Simulation summary

Ruddlesden-Popper phase Sr2ZrO4, Pbca, epitaxial (001) film, biaxial strain -2%; r²SCAN+rVV10 (remark: not checked against measurements); strain energy relative to the stress-free cell: 15.5 meV per formula unit; mean in-plane stress (positive if tensile): -1.2 GPa
the aqueous cleavage of the Si-Si bond of Si(OH)2F-SiH3 (a cluster model of silicon) by F⁻, 3 further explicit waters, etchant at 1 mol/L, associative path; PBE0-D3(BJ)/SMD//B3LYP-D4 (remark: this method missed its lab check; in ωB97M-V/SMD it lies below a neighboring minimum, so is no barrier from that side); Gibbs energy of the third transition state relative to the separated reactants (H transfer, 25 °C): 24.9 kJ/mol